First-principles data

aqueous-phase reaction of H2O with Si(OH)₃-SiH₃ (Si cluster model) that breaks the Si-Si bond, 4 additional explicit water molecules, pure water, associative mechanism
functional: PBE0-D3(BJ)/SMD//B3LYP-D4
remark: this method missed its lab check; the change with temperature is unreliable
log10 of the Eyring rate constant per bond (s⁻¹) in pure water at 80 °C: -1.8
log10 of the Eyring rate constant per bond (s⁻¹) in pure water at 160 °C: -0.8

aqueous cleavage of the Si-C bond of Si(OH)3-CH2Cl (a cluster model of a low-k film, as made or after a plasma) by water, 3 additional explicit water molecules, pure water, associative mechanism
functional: LC-ωPBE-D3(BJ)/SMD//B3LYP-D4
remark: this method missed its lab check; the change with temperature is unreliable
log10 of the Eyring rate constant per bond (s⁻¹) in pure water at 80 °C: -15.8
log10 of the Eyring rate constant per bond (s⁻¹) in pure water at 160 °C: -12.2

the aqueous cleavage of the Si-N bond of Si(NH2)3-N(SiH3)2 (a cluster model of silicon nitride) by NH2O⁻, 3 further explicit waters, etchant at 1 mol/L, associative path
functional: ωB97M-V/C-PCM//B3LYP-D4
remark: this method missed its lab check; the change with temperature is unreliable; ωB97M-V's Si-N barriers are far below those from measured etch rates
log₁₀(k_TST/s⁻¹) per bond (80 °C, [etchant] = 1 M): -3.9

Ge-Sn bond oxidation in GeSn (modeled as a GeH₃-SnH₃ cluster) by peracetic acid (PAA) in aqueous solution, concerted oxidation with 3 additional explicit waters, etchant concentration 1 mol L⁻¹
functional: ωB97M-V/C-PCM//B3LYP-D4
remark: this method missed its lab check; the change with temperature is unreliable; B3LYP-D4 and ωB97M-V disagree, so the saddle may be misplaced; probably too high, as this functional overestimates saddles with a long O-O bond
log₁₀(k_TST/s⁻¹) per bond (80 °C, [etchant] = 1 M): -10.3

the aqueous cleavage of the In-P bond of InCl2(H2O)-PH2 (a cluster model of InP) by OH⁻, 3 further explicit waters, etchant at 1 mol/L, hydrolysis
functional: r2SCAN-D4/SMD//B3LYP-D4
remark: this method missed its lab check; the change with temperature is unreliable; the metal has fewer neighbors than in many solids, so may react far more easily than its film; the metal may hold too few waters; ωB97M-V's barriers on metals are below measured ones
log₁₀(k_TST/s⁻¹) per bond (80 °C, [etchant] = 1 M): 0.5

Si etch reaction in which HF(aq) and H₃O⁺(aq) cleave the Si-Si bond of the model cluster SiH(SiH₃)₂-SiH₃, 3 additional explicit water molecules, 1 M preassociated etchant, associative pathway
functional: r2SCAN-D4/SMD//B3LYP-D4
remark: this method missed its lab check; the change with temperature is unreliable
log10 of the reaction rate per bond in 1/s from the Eyring equation at 80 °C with the preassociated etchant complex at 1 M: -11.1

Si-O bond breaking by H₃PO₄(aq) plus H₃O⁺(aq) in SiO₂ modeled as a SiF₃-OSiH₃ cluster, 3 additional explicit water molecules, 1 M preassociated etchant, associative pathway
functional: r2SCAN-D4/SMD//B3LYP-D4
remark: this method missed its lab check; the change with temperature is unreliable; rough, as its top isn't a saddle
log10 of the reaction rate per bond in 1/s from the Eyring equation at 80 °C with the preassociated etchant complex at 1 M: 4.7
log10 of the reaction rate per bond in 1/s from the Eyring equation at 160 °C with the preassociated etchant complex at 1 M: 4.6

aqueous cleavage of the Si-O bond of Si(CH(CH3)2)(OH)2-OSiH3 (a cluster model of a low-k film or a silane's monolayer) by acid hydrolysis with H3O⁺, associative attack at 1 molar etchant, with 3 more water molecules included explicitly
functional: LC-ωPBE-D3(BJ)/SMD//B3LYP-D4
remark: this method missed its lab check; the change with temperature is unreliable; probably too high, as the hydronium must stay beside the bond
log₁₀(k_TST/s⁻¹) per bond (80 °C, [etchant] = 1 M): -3.2
log₁₀(k_TST/s⁻¹) per bond (160 °C, [etchant] = 1 M): -2.1

aqueous oxidation of the Si-H bond of Si(OSiH3)(SiH3)(OH)-H (a cluster model of silicon with oxygen) by peracetic acid, multistep oxidation in 1 M etchant with 3 extra explicit solvent waters
functional: r2SCAN-D4/SMD//B3LYP-D4
remark: this method missed its lab check; the change with temperature is unreliable
log₁₀(k_TST/s⁻¹) per bond (80 °C, [etchant] = 1 M): 3.9

the aqueous cleavage of the Ge-Ge bond of Ge(GeH3)(SiH3)(OH)-GeH3 (a cluster model of SiGe) by OH⁻, 3 further explicit waters, etchant at 1 mol/L, associative path
functional: ωB97M-V/C-PCM//B3LYP-D4
remark: this method missed its lab check; the change with temperature is unreliable; ωB97M-V's barriers for Ge and SiGe are far above those from measured etch rates
log₁₀(k_TST/s⁻¹) per bond (80 °C, [etchant] = 1 M): 0.2

the aqueous cleavage of the Hf-O bond of Hf(OH)3-OZr(OH)3 (a cluster model of doped or mixed HfO2) by OH⁻, 3 further explicit waters, etchant at 1 mol/L, hydrolysis
functional: PBE0-D3(BJ)/SMD//B3LYP-D4
remark: this method missed its lab check; the change with temperature is unreliable; the metal has fewer neighbors than in many solids, so may react far more easily than its film; the metal may hold too few waters; ωB97M-V's barriers on metals are below measured ones; forms with a further bridge, which can be much lower, were left out
log₁₀(k_TST/s⁻¹) per bond (80 °C, [etchant] = 1 M): 6.1

aqueous-phase reaction of HF₂⁻ with GeH(GeH₃)₂-GeH₃ (Ge cluster model) that breaks the Ge-Ge bond, extra explicit H2O: 3, etchant: 1 mol/L, pathway: direct, no adduct
functional: r2SCAN-D4/SMD//B3LYP-D4
remark: this method missed its lab check; the change with temperature is unreliable; ωB97M-V's barriers for Ge and SiGe are far above those from measured etch rates
log₁₀(k_TST/s⁻¹) per bond (80 °C, [etchant] = 1 M): -11.7

aqueous cleavage of the Ti-N bond of Ti(NH2)3-NHTi(NH2)3 (a cluster model of a nitrogen-rich nitride of Ti) by water, hydrolyzed in pure water, 3 more waters included explicitly
functional: PBE0-D3(BJ)/SMD//B3LYP-D4
remark: this method missed its lab check; the change with temperature is unreliable; the metal has fewer neighbors than in many solids, so may react far more easily than its film; the metal may hold too few waters; ωB97M-V's barriers on metals are below measured ones; forms with a further bridge, which can be much lower, were left out
log10 of the Eyring rate constant per bond (s⁻¹) in pure water at 80 °C: 8.6
log10 of the Eyring rate constant per bond (s⁻¹) in pure water at 160 °C: 9.4

wet-etch step in which aqueous F⁻ breaks the Ge-O bond of the SiGe cluster model GeH₂(SiH₃)-OH, associative attack at 1 molar etchant, with 3 more water molecules included explicitly
functional: DLPNO-CCSD(T)/CBS//B3LYP-D4 plus ωB97M-V/SMD solvation
remark: this method missed its lab check; the change with temperature is unreliable; rough, as its top isn't a saddle
log₁₀(k_TST/s⁻¹) per bond (80 °C, [etchant] = 1 M): -2.0

aqueous acid attack by H₃O⁺ on cluster-modeled GaP (Ga(OH)₂(H₂O)-PH₂) with hydrolytic Ga-P bond rupture, 1 further explicit water, etchant at 1 mol/L, hydrolysis
functional: r2SCAN-D4/SMD//B3LYP-D4
remark: this method missed its lab check; the change with temperature is unreliable; the metal has fewer neighbors than in many solids, so may react far more easily than its film; the metal may hold too few waters; with so few waters the separated reactants lie too high, so the etchant seems too reactive; ωB97M-V's barriers on metals are below measured ones
log₁₀(k_TST/s⁻¹) per bond (80 °C, [etchant] = 1 M): 5.3
log₁₀(k_TST/s⁻¹) per bond (160 °C, [etchant] = 1 M): 6.9

acid hydrolysis of the Zr–N bond by aqueous H₃O⁺ in the Zr(OH)₃-NHZr(OH)₃ cluster model of an oxidized zirconium nitride surface, hydrolysis reaction, 3 additional explicit waters, etchant concentration 1 mol/L
functional: ωB97M-V/C-PCM//B3LYP-D4
remark: this method missed its lab check; the change with temperature is unreliable; rough, as its top isn't a saddle; the metal has fewer neighbors than in many solids, so may react far more easily than its film; the metal may hold too few waters; ωB97M-V's barriers on metals are below measured ones; forms with a further bridge, which can be much lower, were left out
log₁₀(k_TST/s⁻¹) per bond (80 °C, [etchant] = 1 M): 3.5
log₁₀(k_TST/s⁻¹) per bond (160 °C, [etchant] = 1 M): 5.3

cleavage of the Si–O bond by HF in water for the Si(OH)₂F-OSi(OH)₃ cluster model of SiO₂, associative attack at 1 molar etchant, with 3 more water molecules included explicitly
functional: PBE0-D3(BJ)/SMD//B3LYP-D4
remark: this method missed its lab check; the change with temperature is unreliable
log₁₀(k_TST/s⁻¹) per bond (80 °C, [etchant] = 1 M): 5.0

aqueous Ge-O scission with H₂O₂ as the etching species (no O-O cleavage, GeCl₂(OH)-OGeH₃ cluster for GeO₂), associative attack at 1 molar etchant, with 3 more water molecules included explicitly
functional: PBE0-D3(BJ)/SMD//B3LYP-D4
remark: this method missed its lab check; the change with temperature is unreliable
log₁₀(k_TST/s⁻¹) per bond (80 °C, [etchant] = 1 M): 2.8

the aqueous cleavage of the Si-O bond of SiH2(OSiH3)-OSiH3 (a cluster model of hydrogen silsesquioxane) by F⁻, 3 further explicit waters, etchant at 1 mol/L, associative path
functional: LC-ωPBE-D3(BJ)/SMD//B3LYP-D4
remark: this method missed its lab check; the change with temperature is unreliable; rough, as its top isn't a saddle
log₁₀(k_TST/s⁻¹) per bond (80 °C, [etchant] = 1 M): -6.2

the aqueous cleavage of the Si-N bond of SiH3-NHSiH3 (a cluster model of hydrogen-rich nitride or polysilazane) by acid hydrolysis with H3O⁺, 3 further explicit waters, etchant at 1 mol/L, associative path
functional: LC-ωPBE-D3(BJ)/SMD//B3LYP-D4
remark: this method missed its lab check; the change with temperature is unreliable; rough, as its top isn't a saddle; ωB97M-V's Si-N barriers are far below those from measured etch rates
log₁₀(k_TST/s⁻¹) per bond (80 °C, [etchant] = 1 M): 6.0
log₁₀(k_TST/s⁻¹) per bond (160 °C, [etchant] = 1 M): 6.0

Zn–O scission by HF₂⁻(aq) in a cluster model of In, Ga, Zn or Sn oxide such as IGZO or ITO (Zn(OH)(H₂O)₂–OGa(OH)₂(H₂O)), 3 additional explicit water molecules, 1 M etchant, pathway in which the metal first binds the incoming group
functional: ωB97M-V/C-PCM//B3LYP-D4
remark: this method missed its lab check; the change with temperature is unreliable; the metal has fewer neighbors than in many solids, so may react far more easily than its film; the metal may hold too few waters; ωB97M-V's barriers on metals are below measured ones; forms with a further bridge, which can be much lower, were left out
log₁₀(k_TST/s⁻¹) per bond (80 °C, [etchant] = 1 M): 10.3

the aqueous cleavage of the Ge-Si bond of Ge(SiH3)3-SiH3 (a cluster model of SiGe) by HF, 3 further explicit waters, etchant at 1 mol/L, direct path with no adduct
functional: ωB97M-V/C-PCM//B3LYP-D4
remark: this method missed its lab check; the change with temperature is unreliable; ωB97M-V's barriers for Ge and SiGe are far above those from measured etch rates
log₁₀(k_TST/s⁻¹) per bond (80 °C, [etchant] = 1 M): -20.6

the aqueous oxidation of the Ga-As bond of Ga(OH)2(H2O)-AsH2 (a cluster model of GaAs) by H2O2, 2 further explicit waters, etchant at 1 mol/L, multistep oxidation
functional: PBE0-D3(BJ)/SMD//B3LYP-D4
remark: this method missed its lab check; the change with temperature is unreliable; B3LYP-D4 and ωB97M-V disagree, so the saddle may be misplaced; the metal has fewer neighbors than in many solids, so may react far more easily than its film; the metal may hold too few waters; ωB97M-V's barriers on metals are below measured ones
log₁₀(k_TST/s⁻¹) per bond (80 °C, [etchant] = 1 M): -0.5

aqueous-phase Si–N bond cleavage by H2O, aided by F⁻, in the SiN_x model cluster Si(NH₂)₂(OH)-NHSiH₃, associative attack at 1 molar etchant, with 3 more water molecules included explicitly
functional: r2SCAN-D4/SMD//B3LYP-D4
remark: this method missed its lab check; the change with temperature is unreliable; ωB97M-V's Si-N barriers are far below those from measured etch rates
log₁₀(k_TST/s⁻¹) per bond (80 °C, [etchant] = 1 M): 1.3

cleavage of the Si–Si bond in the Si cluster model Si(OH)₃-SiH₃ by aqueous F⁻, no further explicit waters, etchant at 1 mol/L, associative path
functional: ωB97M-V/C-PCM//B3LYP-D4
remark: this method missed its lab check; the change with temperature is unreliable; with so few waters the separated reactants lie too high, so the etchant seems too reactive
log₁₀(k_TST/s⁻¹) per bond (80 °C, [etchant] = 1 M): 10.0

the aqueous cleavage of the Si-N bond of Si(NHSiH3)2F-NHSiH3 (a cluster model of silicon nitride) by H3PO4, 3 further explicit waters, etchant at 1 mol/L, associative path
functional: r2SCAN-D4/SMD//B3LYP-D4
remark: this method missed its lab check; the change with temperature is unreliable; ωB97M-V's Si-N barriers are far below those from measured etch rates
log₁₀(k_TST/s⁻¹) per bond (80 °C, [etchant] = 1 M): 5.9
log₁₀(k_TST/s⁻¹) per bond (160 °C, [etchant] = 1 M): 5.3

the aqueous cleavage of the Si-N bond of Si(OH)3-NH2 (a cluster model of silicon nitride) by NH2O⁻, 3 further explicit waters, etchant at 1 mol/L, associative path
functional: LC-ωPBE-D3(BJ)/SMD//B3LYP-D4
remark: this method missed its lab check; the change with temperature is unreliable; ωB97M-V's Si-N barriers are far below those from measured etch rates
log₁₀(k_TST/s⁻¹) per bond (80 °C, [etchant] = 1 M): 6.2

Si–C cleavage reaction SiF₃–CH₃ + F⁻ + NH₄⁺ in water (cluster model of low-k OSG), 3 additional explicit water molecules, 1 M preassociated etchant, associative pathway
functional: DLPNO-CCSD(T)/CBS//B3LYP-D4 plus ωB97M-V/SMD solvation
remark: this method missed its lab check; the change with temperature is unreliable
log10 of the reaction rate per bond in 1/s from the Eyring equation at 80 °C with the preassociated etchant complex at 1 M: -8.5

the aqueous cleavage of the Si-Si bond of SiH2F-SiH3 (a cluster model of silicon) by water, 3 further explicit waters, in pure water, associative path
functional: PBE0-D3(BJ)/SMD//B3LYP-D4
remark: this method missed its lab check; the change with temperature is unreliable; the vibrations don't confirm a saddle
log10 of the Eyring rate constant per bond (s⁻¹) in pure water at 80 °C: -1.5
log10 of the Eyring rate constant per bond (s⁻¹) in pure water at 160 °C: -0.3

Si-O bond breaking by HF(aq) plus H₃O⁺(aq) in SiO₂ modeled as a Si(OH)₃-OSi(OH)₃ cluster, 3 additional explicit water molecules, 1 M preassociated etchant, associative pathway
functional: r2SCAN-D4/SMD//B3LYP-D4
remark: this method missed its lab check; the change with temperature is unreliable
log10 of the reaction rate per bond in 1/s from the Eyring equation at 80 °C with the preassociated etchant complex at 1 M: 3.3

oxidation of the Ge-H bond in the SiGe cluster model GeH(SiH₃)F-H by aqueous peracetic acid, multistep oxidation in 1 M etchant with 3 extra explicit solvent waters
functional: r2SCAN-D4/SMD//B3LYP-D4
remark: this method missed its lab check; the change with temperature is unreliable; B3LYP-D4 and ωB97M-V disagree, so the saddle may be misplaced; ωB97M-V's barriers for Ge and SiGe are far above those from measured etch rates
log₁₀(k_TST/s⁻¹) per bond (80 °C, [etchant] = 1 M): 2.4

Si-O bond-breaking step in PSG wet etching by water alone (cluster model SiF₃-OPO(OH)₂), 3 additional explicit water molecules, pure water, associative mechanism
functional: ωB97M-V/C-PCM//B3LYP-D4
remark: this method missed its lab check; the change with temperature is unreliable
log10 of the Eyring rate constant per bond (s⁻¹) in pure water at 80 °C: 10.3
log10 of the Eyring rate constant per bond (s⁻¹) in pure water at 160 °C: 9.1